First-principles data

r2SCAN run on SiCO4 (#4), +0.8% biaxial strain in the (010) plane finished: longest C–neighbour distance in the first coordination sphere = 1.391 Å, out-of-plane strain normal to (010) = -0.151 %
PBE run on TiCrCN (#8), +2.4% uniaxial strain along [010] finished: longest C–neighbour distance in the first coordination sphere = 2.148 Å, average transverse strain = -0.517 %
PBE run on Ti3Hf2B2C3 (#8), -1% biaxial strain in the (010) plane finished: longest C–neighbour distance in the first coordination sphere = 2.315 Å, out-of-plane strain normal to (010) = 0.410 %
r2SCAN run on SnSi3C2Ge2 (Pm), at 15 GPa finished: longest C–neighbour distance in the first coordination sphere = 1.914 Å, volumetric strain = -10.40 %
r2SCAN run on MoWTa2C4 (#38) finished: longest C–neighbour distance in the first coordination sphere = 2.288 Å
r2SCAN+rVV10 run on Si5C7 (#38), at 0.5 GPa finished: longest C–neighbour distance in the first coordination sphere = 1.734 Å, volumetric strain = -1.891 %
r2SCAN run on TiTa2NbC4 (C2/m), +1% uniaxial strain along [100] finished: longest C–neighbour distance in the first coordination sphere = 2.249 Å, average transverse strain = -0.227 %
r2SCAN run on V7WCN5 (Amm2) finished: longest C–neighbour distance in the first coordination sphere = 2.063 Å
PBEsol run on VTa2C3 (#71) finished: longest C–neighbour distance in the first coordination sphere = 2.217 Å
PBEsol run on Si2CGe (#31), +0.75% biaxial strain in the (001) plane finished: longest C–neighbour distance in the first coordination sphere = 1.989 Å, out-of-plane strain normal to (001) = -0.626 %
PBE run on Si5C3Ge2 (#44), +1% uniaxial strain along [001] finished: longest C–neighbour distance in the first coordination sphere = 1.936 Å, average transverse strain = -0.239 %
PBE run on Co2CS (#31) finished: longest C–neighbour distance in the first coordination sphere = 1.975 Å
r2SCAN run on ThCN (#12), +1% biaxial strain in the (100) plane finished: longest C–neighbour distance in the first coordination sphere = 1.253 Å, out-of-plane strain normal to (100) = -0.859 %
PBEsol run on TiTa5C3Si3 (#8), -1.5% biaxial strain in the (001) plane finished: longest C–neighbour distance in the first coordination sphere = 2.384 Å, out-of-plane strain normal to (001) = 1.684 %
LDA run on Zr3HfC2N2 (#8), -4.5% biaxial strain in the (001) plane finished: longest C–neighbour distance in the first coordination sphere = 2.306 Å, out-of-plane strain normal to (001) = 2.724 %
LDA run on SnSi2CGe2 (#44), +0.8% uniaxial strain along [010] finished: longest C–neighbour distance in the first coordination sphere = 1.878 Å, average transverse strain = -0.188 %
PBEsol run on HfZr2Nb2C2N3 (Imm2), +2.4% uniaxial strain along [100] finished: longest C–neighbour distance in the first coordination sphere = 2.329 Å, average transverse strain = -0.564 %
r2SCAN run on CSi7 (#38), +1.2% biaxial strain in the (100) plane finished: longest C–neighbour distance in the first coordination sphere = 2.134 Å, out-of-plane strain normal to (100) = -0.592 %
PBEsol run on Ta3CN2 (#38) finished: longest C–neighbour distance in the first coordination sphere = 2.175 Å
rev-vdW-DF2 run on PbSi3C (#12), at 8 GPa finished: longest C–neighbour distance in the first coordination sphere = 1.542 Å, volumetric strain = -10.23 %
PBE run on Nb2CN (#74), -0.5% uniaxial strain along [100] finished: longest C–neighbour distance in the first coordination sphere = 2.232 Å, average transverse strain = 0.129 %
PBE run on SnSi5C6 (#8), -1% biaxial strain in the (001) plane finished: longest C–neighbour distance in the first coordination sphere = 2.128 Å, out-of-plane strain normal to (001) = 0.240 %
PBE run on LiC (#71), +1% biaxial strain in the (001) plane finished: longest C–neighbour distance in the first coordination sphere = 1.259 Å, out-of-plane strain normal to (001) = -0.311 %
PBE run on NbTaC2 (#8), -4.5% uniaxial strain along [100] finished: longest C–neighbour distance in the first coordination sphere = 2.250 Å, average transverse strain = 1.244 %